When orthorhombic ordered Hf₀.₂₅Zr₀.₇₅O₂ [Immm] is calculated with DFT (PBE), the hole mass (harmonic mean over directions) is 2.041 m_e.

We ran DFT-LDA on Ga3AlP4 [Amm2] (at 4.5 GPa) and found that its hole mass (harmonic mean over directions) is 0.247 m_e.

We ran DFT (PBE) on cadmoselite (CdSe) and found that its hole mass (harmonic mean over directions) is 0.190 m_e. Experimentally, it has a hole mass of 0.6 m_e (density-of-states).

When rhombohedral ordered Sc₀.₈Al₀.₂N [R3̄m] is calculated with r2SCAN meta-GGA, the hole mass (harmonic mean over directions) is 0.402 m_e.

We ran PBE+D3(BJ) on hexagonal ordered In₀.₅Ga₀.₅S₀.₅Se₀.₅ [P6̄m2] and found that its hole mass (harmonic mean over directions) is 0.222 m_e.

We ran DFT-LDA on tetragonal ordered Zn₂Ge₀.₅Si₀.₅O₄ [I4̄] and found that its hole mass (harmonic mean over directions) is 3.590 m_e.

We ran DFT (PBE) on orthorhombic ordered Cd₀.₇₅Zn₀.₂₅Te₀.₅Se₀.₅ [Cmm2] (-0.5% equibiaxial strain in (010)) and found that its hole mass (harmonic mean over directions) is 0.137 m_e, its energy relative to the unstrained cell is 0.453 meV/atom and its mean in-plane stress, positive in tension is -0.351 GPa.

We ran DFT (PBEsol) on monoclinic Y₄Ga₃BN₈ [Pm] (remark: doubtful) and found that its hole mass (harmonic mean over directions) is 1.886 m_e.